[r2SCAN on r2SCAN+rVV10 geometries] densified a-SiO₂, one Cl2 molecule, single-cell bottleneck in a ring containing 10 silicon and 10 oxygen atoms, center-to-nearest-atom distance 2.14 Å in the pristine glass, closest approach 2.39 Å between Cl and O (remark: not checked against measurements; the glass is a bond-switching model; for the intact gas, which may also react with the glass): activation energy of permeability (peak of the lowest-barrier path across the glass, gas-phase reference) = 3.31 eV, ETS − E_min for diffusion (TS: highest point of the easiest path through the glass, min: lowest-energy site) = 3.02 eV